| formula | case | theory | remark | result |
|---|---|---|---|---|
| an isolated pair of neutral Li and Ir atoms | lowest electronic state found, classical scattering by the repulsive part of the potential, by centre-of-mass energy | scalar-relativistic Hartree-Fock | not checked against measurements | momentum-transfer cross section (at 100 eV) 2.09 Å²; momentum-transfer cross section (at 300 eV) 1.15 Å²; momentum-transfer cross section (at 1000 eV) 0.528 Å²; momentum-transfer cross section (at 3000 eV) 0.224 Å² |
| InP (F-43m) at 6.25% Se occupancy of the P site (1.2×10²¹ Se atoms per cm³) | ordered neutral dopants, r2SCAN+rVV10 lattice parameters of the pristine host, spin-orbit coupling neglected | LAK on r²SCAN geometries | not checked against measurements; the sampled k-points may miss some valleys | Fermi level above the conduction band edge 0.905 eV |